Calculated properties

Crystal; Space group; Case; Functional; Result
Nb2CS2; -; sheet; DFT (PBEsol); average DOS within approximately ±0.2 eV of the Fermi level 0.274 states/eV per atom
hexagonal indium gallium selenide (InGaSe2); P-6m2; -; GW (G0W0@PBE); computed band-gap energy 1.12 eV